Calculated properties

r²SCAN ΔSCF on r²SCAN+rVV10 geometries gives a surface Co atom (bonded to 9 Co, and to Cl of the adsorbate; 0.1 Å above the adsorbate-free surface's top heavy atom; one of 4 alike) beside intact adsorbed WCl5 on bare Co(0001) (coverage 1.19 per nm²) (remark: its lab check passed, but had no case like this; its calibration, in a metal, may not carry over; about the mean of a spin-split line) a Co 2p3/2 core-level binding energy relative to EF (calibrated against one experimental peak) of 778.22 eV.